Simulation summary

compound; symmetry; functional; result
Ra2PuO2(PO4)2; C2/m; r²SCAN; electron effective mass along [010] 2.6 m₀
Rb2Ga2Sb2O7; P-3m1; r²SCAN; "m_e* in the ab plane 0.72 m₀; electron effective mass along [001] 1.4 m₀"
Na5ICl4; I4/m; r2SCAN+rVV10; "m_e* in the ab plane 0.38 m₀; electron effective mass along [001] 0.37 m₀"
monoclinic CePO4; -; r2SCAN+U; "electron effective mass along [010] 25 m₀; electron effective mass m_e* at 6° from a 25 m₀; electron mass 6° off the ab-plane normal 45 m₀"
MgCdPo2; R3m; r2SCAN+rVV10; "m_e* in the ab plane 0.055 m₀; electron effective mass along [001] 0.068 m₀"
CuInF6; R-3; r²SCAN; m_e* in the ab plane 10 m₀
Ni2CrO2(BO3); Pbam; r2SCAN+U; "electron effective mass along [001] 3.1 m₀; electron effective mass along a 5.8 m₀; electron effective mass along [010] 12 m₀"
KNaPaTe3; P21/m; r2SCAN+rVV10; electron effective mass along [010] 20 m₀
CsTlO; C2/m; r2SCAN+rVV10; "electron m* at 19° relative to the c axis 0.32 m₀; electron effective mass along [010] 0.45 m₀; electron effective mass at 19° from the normal to the bc plane 0.54 m₀"
Na2CaAsF; P4/mmm; r²SCAN; "m_e* in the ab plane 0.28 m₀; electron effective mass along [001] 0.42 m₀"
C20H19F; P-1; r2SCAN+rVV10; "conduction-band effective mass at 15° from [111] 1.4 m₀; electron effective mass along a 1.8 m₀; conduction-band effective mass at 14° from [01−1] 17 m₀"
SrSn2Se4; I222; r2SCAN+rVV10; "electron effective mass along a 0.19 m₀; electron effective mass along [010] 0.37 m₀; electron effective mass along [001] 1.5 m₀"
Li(NH3)Cl; Cmc21; r2SCAN+rVV10; "electron effective mass along [010] 0.48 m₀; electron effective mass along a 0.50 m₀; electron effective mass along [001] 0.57 m₀"
C17H20Br2O; P21; r2SCAN+rVV10; "electron effective mass along [010] 30 m₀; conduction-band effective mass at 9° from [101] 33 m₀"
BaIn2As2; P21/m; r2SCAN+rVV10; "electron effective mass along [010] 0.11 m₀; electron effective mass m_e* at 4° from a 0.17 m₀; electron mass 4° off the ab-plane normal 2.8 m₀"
NaMgMnCl6; C2/c; r2SCAN+U; "electron effective mass along [010] 4.4 m₀; conduction-band effective mass at 10° from [101] 17 m₀"
Sc2SiO4(CO3); P-1; r²SCAN; "conduction-band effective mass at 18° from [111] 2.8 m₀; conduction-band effective mass at 16° from [1−1−1] 4.4 m₀; conduction-band effective mass at 7° from [11−1] 16 m₀"
LiBS3; Pnma; r²SCAN; "electron effective mass along [010] 0.25 m₀; electron effective mass along a 1.2 m₀; electron effective mass along [001] 5.1 m₀"
GdFe(CN)6·4H2O; Cmcm; r2SCAN+rVV10; "electron effective mass along [001] 2.1 m₀; electron effective mass along a 2.4 m₀; electron effective mass along [010] 14 m₀"
LaY3N4; P2/c; r²SCAN; "conduction-band effective mass along the [101] axis 0.19 m₀; electron effective mass along [010] 0.20 m₀; conduction-band effective mass along the [10−1] axis 0.58 m₀"
KMgVO4; R-3; r²SCAN; "m_e* in the ab plane 9.3 m₀; electron effective mass along [001] 46 m₀"
Rb2LiGaBi2; Ibam; r2SCAN+rVV10; "electron effective mass along [001] 0.41 m₀; electron effective mass along a 0.57 m₀; electron effective mass along [010] 19 m₀"
Na2PtRh2O6; C2/m; r²SCAN; "electron effective mass along [010] 1.2 m₀; electron effective mass at 19° from the normal to the bc plane 1.2 m₀; electron m* at 19° relative to the c axis 1.8 m₀"
ZnGaON; Pmc21; r²SCAN; "electron effective mass along a 0.18 m₀; electron effective mass along [001] 0.18 m₀; electron effective mass along [010] 0.19 m₀"